At the HSEsol level, Y<sub>7</sub>Cu<sub>16</sub>Sc<sub>8</sub>AlTe<sub>32</sub> [C2/m] shows an energy of formation of -0.98 eV/atom.